{"formula": "ZrNbCAs", "sg": "P-3m1", "case": "neutral As-on-C antisite (next to 6 Nb), 32-atom cell, from the pure elements", "xc": "MACE-MPA-0 (machine-learned potential)", "defect formation enthalpy ΔHf [eV]": 1.07}
{"formula": "CoPdGe2Si2", "sg": "R3m", "case": "(11-20) face, 7.9 Å thin film", "xc": "HSEsol", "calculated bandgap [eV]": 0.00}
{"formula": "CaHgO2", "sg": "P6_3/mmc", "case": "(11-20) face, 7.1 Å thin film", "xc": "SOGGA", "electron affinity (EA) [eV]": 2.55}
{"formula": "Cs2SrCdCl6", "sg": "Fm-3m", "xc": "GW (G0W0@PBE)", "calculated widest DOS gap near the Fermi level EF [eV]": 6.639, "calculated energy gap between occupied and unoccupied states [eV]": 6.639}